CsCO3 [R-3c]
functional: PBEsol
lowest ω_opt(Γ) (< 0 if imaginary): 18.13 1/cm

MgInNO [Pmc21]
functional: SevenNet-l3i5 (machine-learned potential)
lowest ω_opt(Γ) (< 0 if imaginary): 72.71 1/cm

hexagonal Al2Nb [P6/mmm]
functional: LDA
lowest ω_opt(Γ) (< 0 if imaginary): 107.9 1/cm

full-Heusler Co2MnSi
functional: HSE06
lowest ω_opt(Γ) (< 0 if imaginary): 277.7 1/cm

cubic ZnCd3O4 [P-43m], (110) in-plane biaxial strain of +0.5%
functional: PBEsol
lowest ω_opt(Γ) (< 0 if imaginary): 72.95 1/cm

orthorhombic Lu3LaO6 [Pmn2_1]
functional: r2SCAN
lowest ω_opt(Γ) (< 0 if imaginary): 48.34 1/cm
one-third of the trace of the high-frequency dielectric tensor: 4.572
n_∞ (orientational average): 2.138

Y2TiMoO8 [I-4]
functional: HSE06
lowest ω_opt(Γ) (< 0 if imaginary): 103.1 1/cm

rhombohedral YLaSeP [R3m]
functional: PBEsol
lowest ω_opt(Γ) (< 0 if imaginary): 121.2 1/cm
phonon-limited basal-plane resistivity at 300 K: 16.70 μΩ cm
ρ_c (phonon-limited, 300 K): 20.22 μΩ cm
λ_e-ph: 0.252
electron mean free path at 300 K: 10.62 nm

trigonal PtTi2S2Se4 [P3m1]
functional: rVV10
lowest ω_opt(Γ) (< 0 if imaginary): 25.50 1/cm

tetragonal In5P2Sb3 [I-4m2]
functional: MACE-MPA-0 (machine-learned potential)
lowest ω_opt(Γ) (< 0 if imaginary): 36.43 1/cm

tetragonal AlRu2YSi [I4mm]
functional: MACE-MPA-0 (machine-learned potential)
lowest ω_opt(Γ) (< 0 if imaginary): 106.9 1/cm

trigonal Sn4HfS6Se4 [P3m1], (0001) in-plane biaxial strain of -0.75%
functional: PET-OMat-S+D3(BJ) (machine-learned potential)
lowest ω_opt(Γ) (< 0 if imaginary): 14.15 1/cm